Simulation summary

formula & space group & case & method & on-site force constant of Cu (in any direction) [eV/Å²] \\
\hline
zinc-blende GaP & F-43m & interstitial Cu, charge +1 & DFT-PBEsol & 2.6 \\